| Compound | Symmetry | Method | Result |
|---|---|---|---|
| AgPd₂P₂O₈ | Fddd | r2SCAN | calculated insulating-spin bandgap 1.28 eV |
| Hf2Rh3Pt3 | Pmmm | r2SCAN | unscreened plasma energy of the conduction electrons 4.90 eV; lowest bare plasma energy over all polarisations 4.49 eV; energy of the lowest plasmon mode 9.79 eV; solar absorptance of an opaque sample 45 %; T_lum (film thickness 10 nm) 22 %; energy width ΔE of the hyperbolic window 0.00 eV |
| La₁₀Si₃Sb₃ | P-62m | r2SCAN | closest La–Si contact distance 3.15 Å; shortest La–La distance 3.19 Å; closest La–Sb contact distance 3.19 Å |
| safflorite (CoAs₂) | Pnnm | r2SCAN | energy width ΔE of the hyperbolic window 0.37 eV; average interband ε₂ between 800 and 2500 nm 5.6 |
| NbMnO₃ | P-1 | HSE06 | calculated band gap E_g 1.67 eV |
| CaBa₈B₆N₁₂ | Pm-3m | r2SCAN | m*_DOS (electrons) 0.68 m_e; effective density of states for electrons at T = 300 K 1.4e+19 per cm³; energy separation between the two lowest conduction bands 0.00 eV; effective mass of holes 1.3 m_e; valence band DOS mass 3.5 m_e; effective DOS N_v (T = 300 K) 1.6e+20 per cm³ |
| VSrN₂ | P2₁/c | r2SCAN | average net Bader charge per Sr atom 1.50 e; average net Bader charge per V atom 1.70 e; average net Bader charge per N atom -1.60 e |
| La₂Sb | I4/mmm | r²SCAN+rVV10 | spectral reflectance R(λ) at 450 nm 37 %; spectral reflectance R(λ) at 550 nm 41 %; spectral reflectance R(λ) at 633 nm 44 %; spectral reflectance R(λ) at 650 nm 45 % |
| ordered Ga₀.₅Al₀.₅Bi | R3m | r²SCAN+rVV10 | bulk modulus K 46 GPa |
| Fe₄MgGe₆ | I-42m | r2SCAN | cell volume per atom 15.2 A^3/atom |
| ZnPd₁₂La₄ | Im-3m | r2SCAN | orbital-resolved DOS at E_F for La 5d (eV⁻¹ per La atom) 0.17; orbital-resolved DOS at E_F for La 4f (eV⁻¹ per La atom) 0.019; orbital-resolved DOS at E_F for Pd 4d (eV⁻¹ per Pd atom) 0.033; orbital-resolved DOS at E_F for Zn 3d (eV⁻¹ per Zn atom) 0.008 |
| GaAg₂Pd₃ | Cmmm | r2SCAN | spectral reflectance R(λ) at 450 nm 55 %; spectral reflectance R(λ) at 550 nm 55 %; spectral reflectance R(λ) at 633 nm 61 %; spectral reflectance R(λ) at 650 nm 63 % |